First-principles data

At the r2SCAN level, Bi2Pt3S2 (No. 12) shows a Drude plasma frequency of 3.19 eV, an RMS Fermi velocity of 6.20 ×10⁵ m/s, an interconnect figure of merit ρλ of 30.9 ×10⁻¹⁶ Ω m², a lowest Drude plasma frequency of 2.48 eV, a ħω_p (max) of 3.76 eV and a resistivity–mean free path product along the best axis of 22.6 ×10⁻¹⁶ Ω m².
At the r2SCAN level, Zr10Bi7 (P-31m) shows a width of the hyperbolic region of 0.00 eV and a mean imaginary part of the interband dielectric function from 800 to 2500 nm of 39.